{"compound": "Li2VBr4", "space_group": "Cmmm, #65", "method": "r2SCAN+U", "conduction-band effective mass [m_0]": 2.40}
{"compound": "Sc3HfAu4", "space_group": "R-3m, #166", "method": "DFT-r2SCAN", "DOS at the Fermi level [per eV per atom]": 0.73}
{"compound": "Ga2SnF8", "space_group": "P-3m1, #164", "method": "DFT-r2SCAN", "V/N [Å³ per atom]": 14.3}
{"compound": "MnCo3Sb12", "space_group": "R-3, #148", "method": "DFT-r2SCAN", "DOS at the Fermi level [per eV per atom]": 0.18}
{"compound": "TlEuW2O8", "space_group": "C2/c, #15", "method": "DFT-r2SCAN", "m*_DOS (electrons) [m_0]": 8.0, "conduction-band effective DOS at 300 K [cm^-3]": 5.7e+20, "separation between the lowest conduction band and the next one of the same spin [eV]": 0.00, "ΔE from CBM to opposite-spin CBM [eV]": 3.27, "valence-band hole effective mass [m_0]": 2.2, "density-of-states mass md* for holes [m_0]": 1.8}
{"compound": "Cu2(HF)2(HF2)F2", "space_group": "C2/c", "method": "DFT-HSE06", "calculated smallest valence-to-conduction band separation at the same k-point [eV]": 0.65}
{"compound": "K6H2Cl3F", "space_group": "C2/m", "method": "r2SCAN+rVV10", "distance between the nearest potassium and fluorine atoms [Å]": 2.76, "distance between the nearest potassium and hydrogen atoms [Å]": 2.83, "distance between the nearest potassium and chlorine atoms [Å]": 3.04}
{"compound": "AgAu6Zn2", "space_group": "C2/m, #12", "method": "DFT-r2SCAN", "stiffness matrix element C46 [GPa]": 6.6}